## Ti3TaN (space group Pm-3m), neutral N vacancy, 40-atom cell
WC results
DOS within ~0.4 eV of E_F: 0.761 states/eV per atom

## Sr2Mg4Sn3Bi (space group P-4m2), neutral Mg-on-Sn antisite (5-fold site), 30-atom cell
r²SCAN+SOC results
DOS within ~0.4 eV of E_F: 0.276 states/eV per atom

## tetragonal Y3Au2Ag intermetallic (space group P4/mmm, tetragonal), neutral yttrium vacancy (14-fold site), 24 atoms per supercell
GGA-PBEsol results
DOS within ~0.4 eV of E_F: 0.749 states/eV per atom

## Sc4CSe2S (space group I-4m2)
BEEF-vdW results
DOS within ~0.4 eV of E_F: 0.424 states/eV per atom